[r2SCAN meta-GGA] ZrNi2Al5 [I4/mmm]: vibrational free energy (50 K) = 45 meV/atom, vibrational free energy (100 K) = 44 meV/atom, vibrational free energy (200 K) = 33 meV/atom, vibrational free energy (298 K) = 13 meV/atom, vibrational free energy (600 K) = -91 meV/atom, vibrational free energy (1000 K) = -286 meV/atom
[r2SCAN with spin–orbit coupling] CaTiS3 [Pnma], holes (remark: The undoped crystal's own electrons and holes change the coefficient by 10 μV/K or more up to 10¹⁸ per cm³ at 600 K and up to 10¹⁹ at 900 K, and the second set's often at heavier doping and lower temperature too. Those values, of which some even have their sign reversed, hang on the gap, and on giving electrons and holes the same relaxation time. r2SCAN usually makes a gap too narrow. HSE06 gives these bands a gap of 1.00 eV): Seebeck coefficient at 300 K (doping 1e+18 per cm³) = 374 μV/K, Seebeck coefficient at 300 K (doping 1e+19 per cm³) = 200 μV/K, Seebeck coefficient at 300 K (doping 1e+20 per cm³) = 92 μV/K, Seebeck coefficient at 300 K (doping 1e+21 per cm³) = 47 μV/K
[r2SCAN meta-GGA] Hg2ZnS3 [Cmc21] (remark: signs depend on the cell's orientation): piezoelectric stress coefficient (e15) = -0.29 C/m², piezoelectric stress coefficient (e24) = -0.29 C/m², piezoelectric stress coefficient (e31) = -0.33 C/m², piezoelectric stress coefficient (e32) = -0.36 C/m², piezoelectric stress coefficient (e33) = 0.53 C/m²
[r2SCAN meta-GGA] F6HfLi2 [P-31m, no. 162]: cohesive energy with spin-orbit coupling = 5.32 eV/atom